Simulation summary

When a Ga atom (bonded to 4 O; 3.41 Å from the defect) at interstitial H (charge -1; as H on metal; nearest metals Ga at 1.6 Å, Ga at 1.9 Å, Ga at 2.9 Å, Ga at 3.0 Å and Ga at 3.4 Å) in amorphous Ga2O3 is calculated with DFT-r2SCAN (remark: such values missed their lab check; a learned potential made the glass; usually not the lowest form at this charge; includes a lasting rearrangement of the glass), the ⁷¹Ga quadrupolar coupling constant C_Q is -27.6 MHz and the EFG asymmetry parameter η is 0.46.

When a Ga atom (bonded to 4 O; 3.28 Å from the defect) at an O vacancy holding one H (charge +1; as H on metal; the missing O was bonded to 1 In and 2 Ga; nearest metals Ga at 1.7 Å, In at 2.7 Å, Ga at 2.9 Å, Ga at 3.0 Å and Zn at 3.1 Å) in amorphous In-Ga-Zn-O (In:Ga:Zn = 1:2:1) is calculated with HSE06 on r2SCAN geometries (remark: such values missed their lab check; a learned potential made the glass), the ⁷¹Ga quadrupolar coupling constant C_Q is 18.2 MHz.

We ran TASK on an O vacancy with 2 N in place of 2 O beside it near the interface of amorphous Al2O3 on amorphous InGaZn4O7 (0.1 Å into the amorphous Al2O3 from interface 1) (remark: one site in one model; a metastable level in HSE06; the glass itself may hold the carrier; involves a charge at which two N have bonded as N2 or its anion; the defect moves or rebonds away from this site; includes a wider rearrangement of the stack; the same calculation in HSE06 missed its lab check) and found that its ε(+2/+1) − E_VBM, a-InGaZn4O7 is 0.89 eV.

When H interstitial close to the Si(001)/Si2N2O interface (0.1 Å inside a-Si2N2O from interface 2, coordinated by 1 N (q = +1) or 1 Si (q = -1)) is calculated with HISS (remark: one site in one model; shallow levels aren't counted; its depth differs with its charge), the equilibrium charge state at EF = E_VBM of Si is 1 e and the stable charge state at the Si CBM is -1 e.

When B diffusion along the Σ13 (510)[001] symmetric tilt grain boundary in bcc Mo is calculated with RPBE (remark: the same calculation in r2SCAN missed its lab check), the segregation energy referenced to the solute's lowest-energy site in bulk Mo (negative values favor segregation) is -3.64 eV.

When an In atom (bonded to 6 O at 2.12 to 2.43 Å) in indium zinc oxide (amorphous, 1 In per 3 Zn) (defect-free, melt-quenched sample 5) is calculated with LAK on r2SCAN geometries (remark: such values missed their lab check, which had only other elements; a learned potential made the glass), the ¹¹⁵In NMR quadrupolar coupling parameter C_Q is 237 MHz.

When gaseous PdMe2(PMe3) (name: dimethyl(trimethylphosphine)palladium) is calculated with ωB97X-D3(BJ), the zero-point vibrational energy is 5.102 eV.

We ran r2SCAN+rVV10 on the band of the torsion of CH3 bonded to Si (one mode per cell) at the reacting site after the step SiMe3(NMe2) → SiMe3* + NMe2* on bare (10-10) facet of GaN (1.0 nm² surface cell) (remark: the product may have lower forms) and found that its harmonic vibrational wavenumber ν̃ is 329 cm⁻¹ and its harmonic vibrational frequency upon H-to-D isotopic substitution is 238 cm⁻¹.

We ran ωB97M-V/C-PCM//B3LYP-D4 on the aqueous-phase hydrolysis of the Ge-Si linkage by water in the GeH2F-SiH3 cluster representing SiGe (microsolvated by 3 additional waters, in pure water, direct adduct-free channel) (remark: this method missed its lab check; the change with temperature is unreliable; ωB97M-V's barriers for Ge and SiGe are far above those from measured etch rates) and found that its log10(k_Eyring/s⁻¹) per bond at 80 °C in pure water is -14.8 and its log10(k_Eyring/s⁻¹) per bond at 160 °C in pure water is -11.0.

When a regular Si atom (as a self-trapping site) near the interface of La-doped HfO2/SiO2 on Si(001) (2.0 Å into the amorphous SiO2 from interface 4, the lower (001) face of Si against SiO2, at a site bonded to 4 O) is calculated with HISS (remark: one site in one model; shallow levels aren't counted), the thermodynamically stable charge state across the entire band gap of Si is 0.00 e.

When a rhenium substitutional on titanium (Re_Ti) in rutile titanium dioxide (total spin moment of 3 μB in the 0 charge state and 4 μB in the -1 charge state) is calculated with DFT-HSE06 (remark: the spin is unsure; depends on the cell's size; the host also self-traps holes; such energies were too low in their lab check), the classical (Franck-Condon) emission energy for radiative hole capture at charge -1 is 2.22 eV.

We ran ωB97M-V//ωB97X-D3(BJ) on an intermediate of the gas-phase ligand exchange Cu(dmap)2 + SiH2I2 → Cu(dmap)I + SiH2IOCH(CH2N(CH3)2)(CH3) (doublet, with both the old and the new bonds; dmap: 1-dimethylamino-2-propoxide) (remark: not checked against measurements) and found that its enthalpy minus the summed enthalpies of the isolated reactants, all at 298 K is -74.8 kJ mol⁻¹.